Within PBEsol, randomly distributed Cu vacancies in copper dialuminide (#140) (concentration 9% on the copper sublattice, 2.9 per 100 sites overall) is found to have a typical spacing from one copper atom to the closest other copper atom of 2.40 Å, a typical separation of Cu from its nearest Al neighbour of 2.53 Å and a typical spacing from one aluminum atom to the closest other aluminum atom of 2.71 Å.